Simulation summary

compound	system	theory	remark	Bader charge of Hf (ground state) [e]
fluorinated (-111) facet of m-HfO2 (θ_F = 18.3 nm⁻²)	surface Hf atom (bonded to 3 O, 4 F and H; 2.2 Å below the adsorbate-free surface's top heavy atom) beside intact adsorbed ZnEt2, coverage 0.76 × 10¹⁴ cm⁻²	r2SCAN on r2SCAN+rVV10 geometries	the surface is metastable, as it has a lower form; a bond of the surface opens	2.68